the aqueous equilibrium [Bi(HSO4)(H2O)7]²⁺ ⇌ [Bi(SO4)(H2O)6]⁺ + H2O + H⁺, ligand, in any protonation state: sulfate / DLPNO-CCSD(T)/CBS//B3LYP-D4 plus ωB97M-V/SMD solvation with no outer waters and a literature proton hydration energy (remark: the same calculation in ωB97M-V/SMD missed its lab check; the method's mean absolute error on like measurements is 4.4 log units) / negative base-10 logarithm of the acid dissociation constant at 25 °C: -6.1
[Mg(C₂H₃O₂)(H₂O)₅]⁺(aq) = [Mg(C₂H₃O₂)(OH)(H₂O)₄](aq) + H⁺(aq), ligand, in any protonation state: acetate / r2SCAN-D4/SMD//B3LYP-D4 with no outer waters and a literature proton hydration energy (remark: the same calculation in ωB97M-V/SMD missed its lab check; the method's mean absolute error on like measurements is 4.0 log units) / negative base-10 logarithm of the acid dissociation constant at 25 °C: 14.5
protolytic equilibrium [Sn(C₂O₄)(OH)₂(H₂O)₂] ⇌ [Sn(C₂O₄)(OH)₃(H₂O)]⁻ + H⁺ in aqueous medium, ligand, in any protonation state: oxalate / ωB97M-V/SMD//B3LYP-D4 with 12 explicit outer waters (remark: this method missed its lab check; the method's mean absolute error on like measurements is 1.6 log units) / negative base-10 logarithm of the acid dissociation constant at 25 °C: 0.8 / Δ_rG° at 25 °C: 4.7 kJ mol⁻¹
reaction of [Ta(C₂H₃O₂)₂(OH)₃] with H₂O in water to give [TaO(C₂H₃O₂)₂(OH)₂(H₂O)]⁻ and H⁺, ligand, in any protonation state: acetate / ωB97M-V/SMD//B3LYP-D4 with 12 explicit outer waters (remark: this method missed its lab check; the method's mean absolute error on like measurements is 1.6 log units) / negative base-10 logarithm of the acid dissociation constant at 25 °C: 2.0 / Δ_rG° at 25 °C: 11.4 kJ mol⁻¹